First-principles data

r2SCAN meta-GGA run on BeS in P63mc, No. 186 finished: largest electro-optic tensor element rij = 0.29 pm/V, maximum n³r = 3.22 pm/V, maximum n³r/ε with ε along the applied field = 0.45 pm/V
r2SCAN meta-GGA run on Be2GeSiN4 in I-4, No. 82 finished: largest electro-optic tensor element rij = 0.12 pm/V, maximum n³r = 1.16 pm/V, maximum n³r/ε with ε along the applied field = 0.13 pm/V
r2SCAN meta-GGA run on MgGa2GeN4 in I-42m finished: largest electro-optic tensor element rij = 0.07 pm/V, maximum n³r = 0.82 pm/V, maximum n³r/ε with ε along the applied field = 0.09 pm/V
r2SCAN meta-GGA run on ZnBeSi2N4 in I-4, No. 82 finished: largest electro-optic tensor element rij = 0.17 pm/V, maximum n³r = 1.68 pm/V, maximum n³r/ε with ε along the applied field = 0.19 pm/V
r2SCAN and r2SCAN+rVV10 run on Mg4Te3S in Pmn21, No. 31 finished: largest electro-optic tensor element rij = 0.45 pm/V, maximum n³r = 4.74 pm/V
r2SCAN meta-GGA run on Zn4OS3 in P-43m, No. 215 finished: largest electro-optic tensor element rij = 0.08 pm/V, maximum n³r = 0.95 pm/V, maximum n³r/ε with ε along the applied field = 0.10 pm/V
r2SCAN meta-GGA run on Na2SiO3 in Cmc21, No. 36 finished: largest electro-optic tensor element rij = 0.36 pm/V
r2SCAN meta-GGA run on Be2TeSe in P-4m2, No. 115 finished: largest electro-optic tensor element rij = 0.38 pm/V, maximum n³r = 6.06 pm/V, maximum n³r/ε with ε along the applied field = 0.75 pm/V
r2SCAN meta-GGA run on Mg2SeS in P-4m2, No. 115 finished: largest electro-optic tensor element rij = 0.10 pm/V, maximum n³r = 0.80 pm/V, maximum n³r/ε with ε along the applied field = 0.12 pm/V
r2SCAN meta-GGA run on Nb3Sb2Te5 in I-43m, No. 217 finished: largest electro-optic tensor element rij = 0.03 pm/V, maximum n³r = 3.03 pm/V, maximum n³r/ε with ε along the applied field = 0.13 pm/V